Simulation summary

ZrMn₃CoCu (space group R3m) | GGA-PBEsol | mean density of states in a window of roughly ±0.4 eV centred on EF 1.255 states/eV per atom | DOS spin polarization near EF 3.59 % | largest local magnetic moment (spin contribution) 0.522 μ_B | excess enthalpy over a mechanical mixture of F-43m ZrCo₄Cu and F-43m ZrMn₄Cu 4.203 meV atom⁻¹
alpha-As₂Se₃ | rVV10 (remark: without LO-TO splitting) | highest-frequency Γ mode without LO–TO splitting 256 1/cm
W₄Nb₂C₃Si₃ (space group P3m1) | TM | formation energy per atom -0.22 eV atom⁻¹
Si5C (space group P3m1), -1.6% biaxial strain in the (0001) plane | optPBE-vdW | mean density of states in a window of roughly ±0.2 eV centred on EF 0.099 states/eV per atom | ΔE vs. the undeformed cell 5.906 meV atom⁻¹ | mean in-plane stress σ∥ (positive = tensile) -3.307 GPa
TiRu (space group P4/mmm) | r²SCAN | density 8.580 g/cc | average nearest-neighbor distance 2.655 Å | cell parameter a 3.066 Å | unit-cell parameter c 3.067 Å | average Ru-site bond length (13 nearest neighbors) 2.813 Å
ordered In₀.₂Ga₀.₈P (space group R3m), +2% uniaxial strain along [0001], other dimensions held | GGA-PBEsol (remark: doubtful) | static k value 13.5
MoNi₅ (space group P-62m) | vdW-DF-cx | formation energy per atom -0.06 eV atom⁻¹
MgPb3S2Se2 (space group R-3m) | r²SCAN | atomic volume 25.7 Å³/atom
Fe2CrCSn (space group P4/mmm), +3% uniaxial strain along [001] | HSE | computed Eg 0.00 eV
Cd2Si2PSbAs2 (space group C2), +2% uniaxial strain along [010] | DFT-LDA | computed smallest valence-to-conduction band gap at the same k-point 0.477 eV
MnNi3Ga2 (space group P-3m1), -0.75% biaxial strain in the (0001) plane | HSE | computed Eg 0.00 eV
ZrPt₃S₃Se₅ (space group Pm) | rev-vdW-DF2 | atomic volume 21.7 Å³/atom